MACE-MPA-0 (machine-learned potential) gives TlLuTe2 (space group P63/mmc) (remark: without LO-TO splitting) a top optical phonon of 147 cm⁻¹. MACE-MPA-0 (machine-learned potential) predicts that RuRh3Al4 (space group P4/mmm, #123) (remark: without LO-TO splitting) has a top optical phonon of 366 cm⁻¹. HSE12 predicts that IrGe (space group F-43m, #216) (remark: without LO-TO splitting) has a top optical phonon of 276 cm⁻¹. PET-MAD-S 1.6 (machine-learned potential) predicts that TaW2Ag (space group Fm-3m) (remark: without LO-TO splitting) has a top optical phonon of 183 cm⁻¹. rVV10 predicts that C12H10I2ZnN2O4 (space group P-1, #2) (remark: doubtful: the cell isn't fully relaxed; without LO-TO splitting) has a top optical phonon of 3128 cm⁻¹. r2SCAN+rVV10 gives PbFe4As10O22 (space group P-1) (+1% biaxial strain in the (001) plane) (remark: not the ground state; without LO-TO splitting) a top optical phonon of 804 cm⁻¹. LDA predicts that rock-salt YN (space group Fm-3m) (-1.6% biaxial strain in the (110) plane) (remark: without LO-TO splitting) has a top optical phonon of 265 cm⁻¹. PET-MAD-S 1.6 (machine-learned potential) predicts that NaAuS (space group P63/mmc, #194) (remark: without LO-TO splitting) has a top optical phonon of 177 cm⁻¹. PET-OMat-S (machine-learned potential) gives CsCl-type AgCd (remark: without LO-TO splitting) a top optical phonon of 122 cm⁻¹. PBEsol predicts that parawollastonite-type cadmium metasilicate (-1% strain applied along the [010] axis) (remark: without LO-TO splitting) has a top optical phonon of 1117 cm⁻¹. PBEsol gives Ga2Si2S7 (space group C2/m, #12) (remark: without LO-TO splitting) a top optical phonon of 509 cm⁻¹. r2SCAN predicts that CsScTe2 (space group P63/mmc, #194) (remark: without LO-TO splitting) has a top optical phonon of 244 cm⁻¹. PET-OMAD-S (machine-learned potential) gives Hf3Zr2NbN6 (space group P3m1, #156) (remark: without LO-TO splitting) a top optical phonon of 633 cm⁻¹. BEEF-vdW predicts that TlAuSe (space group Cmcm) (remark: without LO-TO splitting) has a top optical phonon of 205 cm⁻¹. PBEsol gives NaYIn2Cl6 (space group R3, #146) (remark: without LO-TO splitting) a top optical phonon of 271 cm⁻¹. HSE06 gives Zr4C2PSe (space group P-6m2, #187) (remark: without LO-TO splitting) a top optical phonon of 535 cm⁻¹.